DFT results

| Crystal | Space group | Functional | Reflectivity at 450 nm [%] | Reflectivity at 550 nm [%] | Reflectivity at 633 nm [%] | Reflectivity at 650 nm [%] |
|---|---|---|---|---|---|---|
| tetragonal YPdZnGa2 | I-4m2, no. 119 | r2SCAN | 39 | 42 | 66 | 67 |